First-principles data

We ran PBEsol on CdZnO2 (P3m1) (-1.2% biaxial strain in the (0001) plane) and found that its total energy per atom referenced to zero strain is 2.081 meV atom⁻¹ and its average in-plane normal stress (+ tensile, − compressive) is -1.695 GPa.
We ran PBEsol on tetragonal ordered Ge0.5Si0.5O2 (#119) and found that its length of lattice vector a is 3.604 angstrom, its unit cell dimension c is 8.852 angstrom, its mass density is 4.758 g/cm^3 and its mean nearest-neighbour (NN) spacing is 1.797 angstrom.
When tetragonal BiLi2O6Sb (#83) (under 12 GPa pressure) is calculated with PBE, the computed electronic band gap is 0.41 eV.
When tetragonal AsIn3P2 (#119) is calculated with PET-OMAD-S (machine-learned potential), the elastic stiffness c44 is 39.21 GPa, the ν (Hill average) is 0.295, the empirically estimated Vickers hardness is 4.397 GPa, the isotropic aggregate VP is 4.451 km/s, the speed of sound (shear waves, polycrystal) is 2.399 km/s and the Debye temperature derived from elastic moduli is 268.0 K.
We ran PBE on Sn3GeSi2N8 (Pm) (+1.5% biaxial strain in the (100) plane, other dimensions held) and found that its mean nearest-neighbour (NN) spacing is 1.866 angstrom, its shortest Sn–neighbor distance in the first coordination shell is 1.997 angstrom and its longest center-to-vertex distance in the Sn coordination polyhedron is 2.158 angstrom.
When TiAlC2 (P4/mmm) is calculated with PET-OMAD-S (machine-learned potential), the enthalpy of formation is -0.12 eV atom⁻¹.
We ran PW91 on tetragonal AsKMg (#129) (+3% (100) biaxial strain) (remark: without LO-TO splitting) and found that its top zone-centre optical mode is 279 cm⁻¹.
When monoclinic B3O10SbZn4 (#8) is calculated with PBE, the average electron effective mass is 0.93 m_0.
We ran LDA on tetragonal ordered ScVGe0.5Si0.5 (#99) and found that its D(E) averaged from about 0.2 eV below to about 0.2 eV above EF is 1.128 states/eV per atom and its largest atomic spin magnetic moment is 0.035 Bohr magnetons.
We ran PBE on L10 iron platinum (remark: without LO-TO splitting) and found that its top zone-centre optical mode is 226 cm⁻¹.
We ran PBEsol on trigonal ferrous iodide (#164) (-4.5% (0001) biaxial strain) and found that its magnetic moment is 0.00 μ_B/atom.
We ran PET-OMat-S (machine-learned potential) on monoclinic potassium hexachlorostannate(IV) (#14) (+2.4% (010) biaxial strain) and found that its total energy per atom referenced to zero strain is 1.235 meV atom⁻¹ and its average in-plane normal stress (+ tensile, − compressive) is 0.273 GPa.